First-principles data

formula; symmetry; case; theory; remark; result
zinc indium oxide Zn3In2O6; R3m; -; r²SCAN; signs depend on the cell's orientation; "second-harmonic coefficient (d33) -12.0 pm/V; second-harmonic coefficient (d31) 3.13 pm/V; second-harmonic coefficient (d22) -2.08 pm/V"
bismuth magnesium oxide BiMgO3; R3; calculated at 300 K; r²SCAN; -; "lattice thermal conductivity within one 100 nm grain (a) 2.3 W/(m K); lattice thermal conductivity within one 100 nm grain (b) 2.3 W/(m K); lattice thermal conductivity within one 100 nm grain (c) 2.1 W/(m K)"